Fe (Fm-3m, #225)
functional: PET-OMat-S (machine-learned potential)
bulk modulus: 109 GPa
observed: Fe (bcc, Im-3m): bulk modulus 160 GPa

Ni3Cu3Al2 intermetallic (Pmm2, #25)
functional: PET-OMat-S (machine-learned potential)
bulk modulus: 159 GPa

ordered HgS0.25Se0.75 (Cm, #8)
functional: MACE-MPA-0 (machine-learned potential)
bulk modulus: 41 GPa

K3Ta2NbO9 (P-3m1)
functional: SevenNet-l3i5 (machine-learned potential)
bulk modulus: 181 GPa

ZnGeCSe (I212121, #24)
functional: SevenNet-l3i5 (machine-learned potential)
bulk modulus: 81 GPa

ordered Ga0.25In0.25Al0.5N (P2/m, #10)
functional: DFT-PBEsol
bulk modulus: 228 GPa

PtCoPd intermetallic (I4mm, #107)
functional: MACE-MPA-0 (machine-learned potential)
bulk modulus: 209 GPa

CsRbSnI6 (F-43m)
functional: PET-OMat-S (machine-learned potential)
bulk modulus: 10 GPa

anti-Ruddlesden-Popper Ca4P2O
functional: DFT-PBEsol
bulk modulus: 66 GPa

FeCu intermetallic (I41/amd, #141)
functional: MACE-MPA-0 (machine-learned potential)
bulk modulus: 150 GPa

Hg3S2Te (P3m1, #156)
functional: DFT (LDA)
bulk modulus: 57 GPa

zinc-blende CdTe (F-43m)
functional: DFT-PBE
bulk modulus: 36 GPa
observed: bulk modulus 42.1 GPa

Fe3Co3Ni2 (Pmmm)
functional: EAM (force field)
bulk modulus: 151 GPa

ordered LiTa0.5Nb0.5O3 (Pmm2, #25)
functional: SevenNet-l3i5 (machine-learned potential)
bulk modulus: 117 GPa

In3PAsSb (Cm)
functional: PBE+D4
bulk modulus: 52 GPa

antifluorite Rb2O (Fm-3m, #225)
functional: rev-vdW-DF2
bulk modulus: 26 GPa

Pb4HgSe5 (lead mercury selenide) (I4/mmm, #139)
functional: PET-OMat-S (machine-learned potential)
bulk modulus: 45 GPa

GaAl2As2Sb (P3m1, #156), on the lattice of GaAl2P2Sb
functional: PET-OMat-S (machine-learned potential)
bulk modulus: 80 GPa

Ga2AlSb3 (gallium aluminum antimonide) (I-4m2, #119)
functional: DFT-PBEsol
bulk modulus: 52 GPa

HgCd2SeTe2 (I-4m2, #119)
functional: PET-OMAD-S (machine-learned potential)
bulk modulus: 43 GPa

AuNiSn2 intermetallic (P-31m, #162)
functional: MACE-MPA-0 (machine-learned potential)
bulk modulus: 86 GPa

PtTi3Si4 (platinum titanium silicide) (Amm2, #38)
functional: MACE-MPA-0 (machine-learned potential)
bulk modulus: 124 GPa